DFT results

crystal	space group	case	functional	result
Rh(111)-supported Pt2 cluster	-	energetically preferred flat adsorption geometry	DFT (PBEsol)	d_min(Pt-Pt) in the cluster 2.59 Å; shortest adsorbate–Rh(surface) distance 2.52 Å; total Bader charge of the cluster -0.36 e; Hirshfeld-partitioned net spin moment on the supported cluster 0.0 μB; adhesion energy of the cluster to the support, without cluster relaxation energy (positive = attractive) 7.34 eV
alpha-aluminum(III) oxide	R-3c, rhombohedral	(H_i + Zr_Al) complex, charge -2, spin 1, about C3 symmetry, nucleus: Al with 6 O at 1.81 to 1.99 Å, 3.64 Å from the atom with the most spin, mean of 3 alike	r2SCAN on HSE06 geometries	²⁷Al nuclear quadrupole coupling constant (NQCC) -4.73 MHz; local spin population from Voronoi analysis 0.004 electrons